TbCrO4 (Cmc21) (double counting: following, kelvin: 600) was studied in PBEsol+DMFT at 600 K, paramagnetic (remark: 4f levels left out; 4f moments left out), where its paramagnet's gap by DMFT equals 0.0 eV, its mass enhancement by DMFT equals 3.0, its electronic heat capacity coefficient γ by DMFT, per formula unit equals 42.9 mJ/(mol K²), its paramagnet's largest lasting local moment along one axis by DMFT equals 1.0 μB and its largest instantaneous local moment along one axis by DMFT equals 1.84 μB.
VNi8Ga (P4/m) (double counting: fixed, kelvin: 600) was studied in PBEsol+DMFT at 600 K with a fixed double counting, paramagnetic, where its paramagnet's gap by DMFT equals 0.0 eV, its mass enhancement by DMFT equals 1.6, its electronic heat capacity coefficient γ by DMFT, per formula unit equals 32.5 mJ/(mol K²), its paramagnet's largest lasting local moment along one axis by DMFT equals 0.3 μB and its largest instantaneous local moment along one axis by DMFT equals 1.90 μB.
RbCoS2 (Cmcm) (double counting: following, kelvin: 600) was studied in PBEsol+DMFT at 600 K, paramagnetic, where its paramagnet's gap by DMFT equals 0.0 eV, its mass enhancement by DMFT equals 2.4, its electronic heat capacity coefficient γ by DMFT, per formula unit equals 29.7 mJ/(mol K²), its paramagnet's largest lasting local moment along one axis by DMFT equals 1.3 μB and its largest instantaneous local moment along one axis by DMFT equals 2.04 μB.
monoclinic nickel vanadium sulfide Ni2VS4 (C2/m) (double counting: fixed, kelvin: 600) was studied in PBEsol+DMFT at 600 K with a fixed double counting, paramagnetic, where its paramagnet's gap by DMFT equals 0.0 eV, its mass enhancement by DMFT equals 1.5, its electronic heat capacity coefficient γ by DMFT, per formula unit equals 20.8 mJ/(mol K²), its paramagnet's largest lasting local moment along one axis by DMFT equals 0.6 μB and its largest instantaneous local moment along one axis by DMFT equals 1.94 μB.